With r2SCAN meta-GGA, we obtain for an H atom (neighbours Ga at 1.61 Å (which has 4 O), Zn at 1.78 Å (3 O); nearest O at 2.26 and 2.57 Å) at an O vacancy with one H 3.8 Å away (charge -1; as H on metal; the missing O was bonded to 1 Ga and 2 Zn; the metals nearest to the vacant site are In at 1.6 Å, In at 1.8 Å, Zn at 1.9 Å, Zn at 3.5 Å and In at 3.6 Å) in a-InGaZnO (In:Ga:Zn = 5:1:3) (remark: such values missed their lab check, which had only other elements; a learned potential made the glass; it may ionize in a larger cell; metals trap two of the electrons, and in HSE06 such forms are almost never as stable as charge +1) a quadrupole coupling C_Q of ²H of 0.081 MHz and a field-gradient asymmetry η of 0.25.
With LAK on r2SCAN geometries, we obtain for an H atom (neighbours Ga at 1.57 Å (which has 4 O); nearest O at 2.42 and 2.69 Å; H at 2.04 Å) at an O vacancy holding two H (charge 0; as two H on metals; the missing O was bonded to 1 In and 2 Ga; nearest metals Ga at 2.0 Å, Ga at 2.2 Å, In at 2.3 Å, Ga at 2.8 Å and Ga at 3.5 Å) in amorphous In-Ga oxide (In:Ga = 1:2) (remark: such values missed their lab check, which had only other elements; a learned potential made the glass) a quadrupole coupling C_Q of ²H of 0.075 MHz and a field-gradient asymmetry η of 0.07.
Calculations on an H atom (of a hydroxyl; nearest O at 0.986 and 1.79 Å; its O has In at 2.17 Å (which has 6 O), In at 2.23 Å (6 O)) at interstitial H (charge -1; as a hydroxyl; nearest metals Zn at 2.5 Å, In at 2.6 Å, In at 2.6 Å, Zn at 2.7 Å and In at 2.9 Å) in amorphous In-Zn mixed oxide with a molar In-to-Zn ratio of 2:1 with LAK on r2SCAN geometries (remark: such values missed their lab check, which had only other elements; a learned potential made the glass; it may ionize in a larger cell; metals trap two of the electrons, and in HSE06 such forms are almost never as stable as charge +1; includes a lasting rearrangement of the glass) yield a quadrupole coupling C_Q of ²H of 0.227 MHz and a field-gradient asymmetry η of 0.05.
Calculations on an H atom (neighbours In at 1.93 Å (which has 5 O), In at 2.08 Å (5 O); nearest O at 2.81 and 2.84 Å) at an O vacancy holding one H (charge +1; as H on metal; the missing O was bonded to 4 In; nearest metals In at 2.1 Å, In at 2.2 Å, In at 2.3 Å, In at 2.8 Å and In at 3.8 Å) in a-InGaZnO (In:Ga:Zn = 4:1:1) with r2SCAN meta-GGA (remark: such values missed their lab check, which had only other elements; a learned potential made the glass) yield a quadrupole coupling C_Q of ²H of 0.048 MHz and a field-gradient asymmetry η of 0.14.
With LAK on r2SCAN geometries, we obtain for an H atom (neighbours Zn at 1.62 Å (which has 3 O), In at 2.12 Å (4 O); nearest O at 2.73 and 2.83 Å) at an O vacancy holding two H (charge 0; as two H on metals; the missing O was bonded to 2 In and 2 Zn; nearest metals Zn at 1.9 Å, In at 2.4 Å, Zn at 2.6 Å, In at 2.8 Å and Zn at 3.0 Å) in amorphous In-Zn mixed oxide with a molar In-to-Zn ratio of 1:2 (remark: such values missed their lab check, which had only other elements; a learned potential made the glass) a quadrupole coupling C_Q of ²H of 0.050 MHz and a field-gradient asymmetry η of 0.52.
Calculations on an H atom (neighbours Zn at 1.63 Å (which has 3 O), Zn at 1.86 Å (5 O), In at 2.01 Å (5 O), Zn at 2.16 Å (4 O); nearest O at 2.38 and 2.41 Å) at interstitial H (charge -1; as H on metal; nearest metals Zn at 1.6 Å, Zn at 1.9 Å, In at 2.0 Å, Zn at 2.2 Å and In at 3.4 Å) in a-InGaZnO (In:Ga:Zn = 5:1:6) with r2SCAN meta-GGA (remark: such values missed their lab check, which had only other elements; a learned potential made the glass; usually not the lowest form at this charge) yield a quadrupole coupling C_Q of ²H of 0.038 MHz and a field-gradient asymmetry η of 0.54.
With LAK on r2SCAN geometries, we obtain for an H atom (neighbours In at 1.84 Å (which has 4 O), In at 2.18 Å (5 O); nearest O at 2.68 and 2.69 Å) at an O vacancy with one H 2.5 Å away (charge -1; as H on metal; the missing O was bonded to 3 In; the metals nearest to the vacant site are In at 1.7 Å, In at 2.0 Å, In at 2.5 Å, In at 3.3 Å and In at 4.0 Å) in amorphous In2O3 (remark: such values missed their lab check, which had only other elements; a learned potential made the glass; it may ionize in a larger cell; metals trap two of the electrons, and in HSE06 such forms are almost never as stable as charge +1) a quadrupole coupling C_Q of ²H of 0.038 MHz and a field-gradient asymmetry η of 0.49.
With r2SCAN meta-GGA, we obtain for an H atom (of a hydroxyl; nearest O at 0.973 and 2.20 Å; its O has Zn at 1.96 Å (which has 5 O), Ga at 2.10 Å (5 O), Zn at 2.40 Å (5 O)) at interstitial H (charge +1; as a hydroxyl; nearest metals Zn at 2.4 Å, Ga at 2.7 Å, Zn at 2.8 Å, Ga at 2.8 Å and Zn at 2.9 Å) in amorphous InGaZnO4 of low density (5.53 g/cm³) (remark: such values missed their lab check, which had only other elements; a learned potential made the glass) a quadrupole coupling C_Q of ²H of 0.275 MHz and a field-gradient asymmetry η of 0.06.
Calculations on an H atom (of a hydroxyl; nearest O at 0.977 and 1.90 Å; its O has Zn at 2.01 Å (which has 4 O), Zn at 2.01 Å (4 O), Zn at 2.04 Å (4 O)) at interstitial H (charge +1; as a hydroxyl; nearest metals Zn at 2.4 Å, Zn at 2.5 Å, Zn at 2.6 Å, Zn at 2.6 Å and Ga at 2.8 Å) in amorphous Ga-Zn mixed oxide with a molar Ga-to-Zn ratio of 1:5 with LAK on r2SCAN geometries (remark: such values missed their lab check, which had only other elements; a learned potential made the glass) yield a quadrupole coupling C_Q of ²H of 0.255 MHz and a field-gradient asymmetry η of 0.02.
Calculations on an H atom (of a hydroxyl; nearest O at 0.970 and 2.38 Å; its O has Ga at 2.00 Å (which has 5 O), In at 2.30 Å (6 O), In at 2.50 Å (5 O)) at interstitial H (charge -1; as a hydroxyl; nearest metals Ga at 2.4 Å, In at 2.7 Å, In at 2.8 Å, Ga at 2.8 Å and In at 3.0 Å) in amorphous In-Ga oxide (In:Ga = 2:1) with LAK on r2SCAN geometries (remark: such values missed their lab check, which had only other elements; a learned potential made the glass; it may ionize in a larger cell; metals trap two of the electrons, and in HSE06 such forms are almost never as stable as charge +1) yield a quadrupole coupling C_Q of ²H of 0.293 MHz and a field-gradient asymmetry η of 0.04.
Calculations on an H atom (neighbours Ga at 1.56 Å (which has 3 O); nearest O at 2.66 and 2.74 Å; H at 2.25 Å) at an O vacancy holding two H (charge 0; as two H on metals; the missing O was bonded to 1 In, 1 Ga and 1 Zn; nearest metals Ga at 1.7 Å, Zn at 2.1 Å, In at 2.3 Å, Ga at 3.3 Å and Ga at 3.7 Å) in a-InGaZnO (In:Ga:Zn = 1:4:1) with LAK on r2SCAN geometries (remark: such values missed their lab check, which had only other elements; a learned potential made the glass) yield a quadrupole coupling C_Q of ²H of 0.074 MHz and a field-gradient asymmetry η of 0.14.
Calculations on an H atom (of a hydroxyl; nearest O at 0.971 and 2.04 Å; its O has Ga at 1.87 Å (which has 5 O), Ga at 2.14 Å (5 O)) at interstitial H (charge -1; as a hydroxyl; nearest metals Ga at 2.3 Å, Ga at 2.8 Å, Ga at 2.8 Å, Ga at 2.8 Å and Ga at 3.2 Å) in amorphous In-Ga mixed oxide with a molar In-to-Ga ratio of 1:5 with r2SCAN meta-GGA (remark: such values missed their lab check, which had only other elements; a learned potential made the glass; the structure isn't a minimum in HSE06; metals trap two of the electrons, and in HSE06 such forms are almost never as stable as charge +1) yield a quadrupole coupling C_Q of ²H of 0.283 MHz and a field-gradient asymmetry η of 0.07.
With r2SCAN meta-GGA, we obtain for an H atom (of a hydroxyl; nearest O at 0.968 and 2.51 Å; its O has Zn at 2.05 Å (which has 4 O), Ga at 2.19 Å (5 O), Zn at 2.19 Å (5 O)) at interstitial H (charge -1; as a hydroxyl; nearest metals Zn at 2.5 Å, Zn at 2.6 Å, Ga at 2.7 Å, Zn at 2.7 Å and Ga at 2.7 Å) in amorphous Ga-Zn mixed oxide with a molar Ga-to-Zn ratio of 1:2 (remark: such values missed their lab check, which had only other elements; a learned potential made the glass; metals trap two of the electrons, and in HSE06 such forms are almost never as stable as charge +1; includes a lasting rearrangement of the glass) a quadrupole coupling C_Q of ²H of 0.297 MHz and a field-gradient asymmetry η of 0.04.